Crystal & Symmetry & Method & Formation energy [eV/atom] \\
\hline
Pd₂Ta₄O₁₃ & P1̄, no. 2 & DFT-r2SCAN & -2.25 \\
Ba₂IrH₅ & Pmn2₁, no. 31 & DFT-r2SCAN & -0.67 \\
Mn₂Se₂O₇ & C2, no. 5 & DFT-HSE06 & -1.21 \\
La₂InSn₂ & Immm, no. 71 & DFT-r2SCAN & -0.77 \\